| formula | method | remark | result |
|---|---|---|---|
| CoSi2 contact on InGaAs2(110) | r2SCAN | - | specific interfacial energy 1.49 J m⁻² |
| Cd3Mg/amorphous ZrO2 gate stack | r2SCAN | a learned potential made the glass; this method failed a lab check: effective work function on HfO₂ | Φm,eff 3.640 eV |